First-principles data

- TaNbN2 (P3m1): DFT (r2SCAN) density of states within about 0.4 eV of the Fermi level 0.182 states/eV per atom
- rhombohedral FeLa$_2$O$_6$Sn (R-3), (11-20) slab, slab thickness = 11.6 Å: DFT (r2SCAN) (remark: not the ground state) net moment 0.50 μB per atom